compound; space group; case; functional; result
BaSi2 (barium silicide); P4332, #212; selenium at the silicon position (Se_Si), on 1 of 32 sublattice sites; PBEsol; substitution energy -0.45 eV
Sn2HgBi2 intermetallic; P-1, #2; (100) face, thickness t = 8.8 Å; LDA; E_surf 0.67 J m-2
GeSnO4; P21/c; -; HSE06@PBE; theoretical bandgap 2.93 eV
HfSi2; C2/c; Sn substituting for Si (next to 4 Hf and 4 Si), 1 in 20; PET-OMat-S (machine-learned potential); substitution energy 0.82 eV